{"compound": "WAs (tungsten arsenide)", "space_group": "#109", "method": "r2SCAN", "density of states within about 0.2 eV of the Fermi level [states/eV per atom]": 0.591, "mean Fermi velocity [10⁵ m/s]": 4.293}
{"compound": "SrAuGe3 (strontium gold germanide)", "space_group": "#107", "method": "PBEsol", "density of states within about 0.2 eV of the Fermi level [states/eV per atom]": 0.251}
{"compound": "AuIn2", "space_group": "Fm-3m", "system": "-1.5% uniaxial strain along [111]", "method": "LDA", "density of states within about 0.2 eV of the Fermi level [states/eV per atom]": 0.346, "mean Fermi velocity [10⁵ m/s]": 11.47}
{"compound": "Hf3TiCr2Si4", "space_group": "Amm2", "system": "+2% uniaxial strain along [100], other dimensions held", "method": "HSE06", "density of states within about 0.2 eV of the Fermi level [states/eV per atom]": 0.321, "energy relative to the unstrained cell [meV/atom]": 5.117, "uniaxial stress, positive in tension [GPa]": 5.164}
{"compound": "intermetallic Ag2InBi3", "space_group": "#38", "method": "PBEsol", "density of states within about 0.2 eV of the Fermi level [states/eV per atom]": 0.422}
{"compound": "intermetallic Co2AgCuAl6", "space_group": "#156", "system": "under 3 GPa pressure", "method": "HSE06", "density of states within about 0.2 eV of the Fermi level [states/eV per atom]": 0.248}
{"compound": "Hf2PtGe (hafnium platinum germanide)", "space_group": "#11", "system": "lattice parameters set to Hf2CoGe values", "method": "HSE06", "density of states within about 0.2 eV of the Fermi level [states/eV per atom]": 0.445}
{"compound": "In3As2Sb", "space_group": "P-3m1", "method": "LDA (VWN)", "density of states within about 0.2 eV of the Fermi level [states/eV per atom]": 0.496}
{"compound": "Pt5PbP (platinum lead phosphide)", "space_group": "#123", "system": "biaxially strained by +2.4% in the (110) plane, cell otherwise fixed", "method": "HSEsol+SOC", "density of states within about 0.2 eV of the Fermi level [states/eV per atom]": 0.297}
{"compound": "intermetallic Zr3Pd2NiAl3", "space_group": "#189", "system": "-0.5% [11-20] uniaxial strain", "method": "TPSS", "density of states within about 0.2 eV of the Fermi level [states/eV per atom]": 0.503}
{"compound": "WTiCSi", "space_group": "#160", "method": "LDA", "density of states within about 0.2 eV of the Fermi level [states/eV per atom]": 0.736, "mean Fermi velocity [10⁵ m/s]": 3.709}
{"compound": "Ag", "space_group": "Fm-3m", "system": "+1.5% biaxial strain in the (110) plane, other dimensions held", "method": "SCC-DFTB (tight binding)", "density of states within about 0.2 eV of the Fermi level [states/eV per atom]": 0.346, "mean Fermi velocity [10⁵ m/s]": 11.53, "energy relative to the unstrained cell [meV/atom]": 5.944, "mean in-plane stress, positive in tension [GPa]": 3.225}
{"compound": "BaCd3O4", "space_group": "Cmmm", "method": "r2SCAN+rVV10", "density of states within about 0.2 eV of the Fermi level [states/eV per atom]": 0.084}
{"compound": "intermetallic Zr2Al3", "space_group": "#63", "method": "vdW-DF3-opt1", "density of states within about 0.2 eV of the Fermi level [states/eV per atom]": 0.388}
{"compound": "Nb2AlN (niobium aluminum nitride)", "space_group": "#194", "system": "(10-10) in-plane biaxial strain of +1.2%", "method": "BEEF-vdW", "density of states within about 0.2 eV of the Fermi level [states/eV per atom]": 0.290}
{"compound": "In2Se3", "space_group": "R-3m", "system": "at 2 GPa", "method": "PBEsol", "remark": "doubtful", "density of states within about 0.2 eV of the Fermi level [states/eV per atom]": 0.836}
{"compound": "TiNbTe", "space_group": "P4/nmm", "method": "rev-vdW-DF2", "density of states within about 0.2 eV of the Fermi level [states/eV per atom]": 0.828}
{"compound": "intermetallic W2PtAl3", "space_group": "#166", "method": "HSE06", "density of states within about 0.2 eV of the Fermi level [states/eV per atom]": 0.367}
{"compound": "intermetallic LaNi4Ga2Al", "space_group": "#166", "method": "MS-PBEl", "density of states within about 0.2 eV of the Fermi level [states/eV per atom]": 0.600}
{"compound": "TiNb2Ge (titanium niobium germanide)", "space_group": "#63", "method": "AM05", "density of states within about 0.2 eV of the Fermi level [states/eV per atom]": 0.767}
{"compound": "FeCoNi2B4 (iron cobalt nickel boride)", "space_group": "#6", "system": "+1.5% [100] uniaxial strain", "method": "r2SCAN", "density of states within about 0.2 eV of the Fermi level [states/eV per atom]": 0.411, "energy relative to the unstrained cell [meV/atom]": 2.036, "uniaxial stress, positive in tension [GPa]": 5.388}
{"compound": "intermetallic BaRh3Sn2", "space_group": "#191", "system": "(11-20) in-plane biaxial strain of -1%", "method": "r2SCAN+SOC", "density of states within about 0.2 eV of the Fermi level [states/eV per atom]": 0.321, "mean in-plane stress, positive in tension [GPa]": -2.459}
{"compound": "intermetallic CuAg3Al3", "space_group": "#160", "method": "v2-sregTM", "density of states within about 0.2 eV of the Fermi level [states/eV per atom]": 0.310}
{"compound": "B2 ScZn", "space_group": "Pm-3m", "method": "PBEsol", "density of states within about 0.2 eV of the Fermi level [states/eV per atom]": 0.961, "mean Fermi velocity [10⁵ m/s]": 3.355}
{"compound": "AuAg2Sb4 (gold silver antimonide)", "space_group": "#12", "method": "PBEsol+D3(BJ)", "density of states within about 0.2 eV of the Fermi level [states/eV per atom]": 0.394}
{"compound": "intermetallic Ti3Mo5", "space_group": "#123", "method": "LDA", "density of states within about 0.2 eV of the Fermi level [states/eV per atom]": 1.063}
{"compound": "AsS2", "space_group": "#164", "method": "HSE06+D3(BJ)", "density of states within about 0.2 eV of the Fermi level [states/eV per atom]": 0.303, "mean Fermi velocity [10⁵ m/s]": 7.076}
{"compound": "intermetallic NiCu4Al2", "space_group": "#107", "method": "optB86b-vdW", "remark": "doubtful: the cells may differ in a second way, such as a distortion that only some of them made, so their differences needn't come from the stated change", "density of states within about 0.2 eV of the Fermi level [states/eV per atom]": 0.383}
{"compound": "germanium monoselenide (GeSe)", "space_group": "#194", "system": "under 0.5 GPa pressure", "method": "HSE06", "density of states within about 0.2 eV of the Fermi level [states/eV per atom]": 0.108}
{"compound": "intermetallic Co2NiAl5", "space_group": "#107", "method": "LDA", "density of states within about 0.2 eV of the Fermi level [states/eV per atom]": 0.504}
{"compound": "intermetallic TiTaFeCo", "space_group": "#216", "method": "PBEsol", "density of states within about 0.2 eV of the Fermi level [states/eV per atom]": 0.873, "mean Fermi velocity [10⁵ m/s]": 3.123, "spin polarisation near the Fermi level [%]": 37.81, "shear modulus (Hill average) [GPa]": 70.20, "Young's modulus (Hill average) [GPa]": 189.8, "elastic constant C11 [GPa]": 311.9}
{"compound": "intermetallic Pd6Ni", "space_group": "#12", "method": "r2SCAN", "remark": "doubtful", "density of states within about 0.2 eV of the Fermi level [states/eV per atom]": 1.073, "spin polarisation near the Fermi level [%]": -54.99}